DFT results

compound & symmetry & theory & electron-phonon coupling constant λ \\
\hline
YSc2S3 & P-3m1 & linear response in r²SCAN & 0.83 \\
monoclinic Ti2V3C4 & C2/m & linear response in r²SCAN & 0.41 \\